First-principles data

GGA-PBEsol predicts that tetragonal Cd2PAt (space group I-42d) has an electron effective mass m* of 0.06 mₑ.
HSE predicts that hexagonal ordered Mg0.5Zn1.5Pt (space group P6/mmm) has an E_f of -0.58 eV per atom.